Calculated properties

Q: What does LDA give for Te substituting for Cu (site 2 of 2) in Cu3PSe4 in Pmn21 (1 in 12) (remark: doubtful: it includes the strain energy of another functional's geometry)?
A: The substitution energy E_sub is 1.70 eV.